Simulation summary

r2SCAN+rVV10 gives cobalt titanium selenide (CoTiSe₄) (space group No. 10) a real part of the dielectric function at 633 nm of 7.0 and an imaginary part of the relative permittivity at 633 nm of 12. r2SCAN+U predicts that CoTiTeO₆ (space group No. 163) has a shortest Te–O bond length of 1.93 Å, a shortest Ti–O bond length of 1.97 Å and a shortest Co–O bond length of 2.16 Å. r2SCAN+rVV10 gives Fr₄CrPo₄ (space group No. 121) an EFG tensor eigenvalue Vzz for Po of 48.6 ×10²¹ V/m² and a Po quadrupolar asymmetry parameter ηQ of 0.01. r2SCAN+rVV10 gives La₃GeSb (space group No. 63) a number of electrons in occupied 5d states per La atom of 2.1, an occupied La 5d band center relative to the Fermi level of -1.79 eV, a number of electrons in occupied 4f states per La atom of 0.1, an occupied La 4f band center relative to the Fermi level of -1.44 eV, a number of electrons in occupied 4s states per Ge atom of 1.3 and an occupied Ge 4s band center relative to the Fermi level of -7.83 eV. DFT-r2SCAN gives intermetallic V₆Ru₅Rh (space group No. 12) a DOS at the Fermi level of 0.55 per eV per atom. DFT-r2SCAN gives intermetallic Co₄Sn₅ (space group No. 11) a total magnetic moment per atom of 0.00 μB per atom. r2SCAN+rVV10 predicts that KHIF (space group Cm) has a mean atomic volume of 23.8 Å³/atom. DFT-r2SCAN gives YFe₂AsN (space group No. 63) a ΔEf of -0.80 eV/atom. r2SCAN+rVV10 gives sodium silver uranium selenide (Na₂AgUSe₄) (space group No. 10) a density of states at the Fermi level with spin-orbit coupling of 0.42 per eV per atom. DFT-r2SCAN gives intermetallic Y₂CoIrAl (space group No. 44) a 450 nm reflectance of 48 %, a 550 nm reflectance of 50 %, a 633 nm reflectance of 54 % and a 650 nm reflectance of 54 %. DFT-r2SCAN gives intermetallic Mo₅CrGa₂ (space group No. 115) a mean atomic volume of 14.7 Å³/atom. DFT-r2SCAN gives scandium indium oxide (Sc₃InO) (space group No. 8) a DOS at the Fermi level of 0.52 per eV per atom.